Au2GaSn2 [Cmc21], (010) slab, slab thickness = 6.5 Å by DFT (r2SCAN) => density of electronic states g(E) within roughly 0.2 eV on either side of the Fermi level 0.255 states/eV per atom
Sc3GaO [P63/mmc], (10-10) slab, slab thickness = 21.0 Å by DFT (LDA) => density of electronic states g(E) within roughly 0.2 eV on either side of the Fermi level 1.051 states/eV per atom
Rh2Sn3 [P63/mmc], (11-20) slab, slab thickness = 8.3 Å by hybrid DFT (HSE06) => density of electronic states g(E) within roughly 0.2 eV on either side of the Fermi level 0.429 states/eV per atom
Sc4AgCu [P4/mmm], (110) slab, slab thickness = 4.6 Å by DFT-PBEsol => density of electronic states g(E) within roughly 0.2 eV on either side of the Fermi level 1.160 states/eV per atom, max. atomic spin moment ms 0.000 μB
In2AsSb [P4/nmm] by hybrid DFT (HSE06) (remark: doubtful) => density of electronic states g(E) within roughly 0.2 eV on either side of the Fermi level 0.288 states/eV per atom
Nb5W4 [I4/mmm], (100) slab, slab thickness = 9.7 Å by DFT (r2SCAN) (remark: doubtful) => density of electronic states g(E) within roughly 0.2 eV on either side of the Fermi level 0.905 states/eV per atom
ScNb2B6 [P6/mmm], (10-10) slab, slab thickness = 13.9 Å by r2SCAN+D3(BJ) => density of electronic states g(E) within roughly 0.2 eV on either side of the Fermi level 0.195 states/eV per atom
ZrNb2C2 [Immm], (100) slab, slab thickness = 8.1 Å by hybrid DFT (HSE06) => density of electronic states g(E) within roughly 0.2 eV on either side of the Fermi level 0.424 states/eV per atom
TiWN2 [P3m1], (11-20) slab, slab thickness = 7.6 Å by hybrid DFT (HSE06) => density of electronic states g(E) within roughly 0.2 eV on either side of the Fermi level 0.279 states/eV per atom
ZrCoSi [Pnma], (001) slab, slab thickness = 10.6 Å by hybrid DFT (HSE06) => density of electronic states g(E) within roughly 0.2 eV on either side of the Fermi level 0.550 states/eV per atom
Sr2Ca [I4/mmm], (110) slab, slab thickness = 11.6 Å by DFT-PBEsol => density of electronic states g(E) within roughly 0.2 eV on either side of the Fermi level 1.248 states/eV per atom
CaCu8As4 [I4/m], (101) slab, slab thickness = 10.7 Å by optPBE-vdW => density of electronic states g(E) within roughly 0.2 eV on either side of the Fermi level 0.406 states/eV per atom